Crystal & Space group & Method & Total magnetic moment per atom [μB/atom] \\
\hline
Ag3Au2 & I4/mmm & r2SCAN+rVV10 & 0.00 \\
HgSe & Pnma & HSE06+D3 & 0.00 \\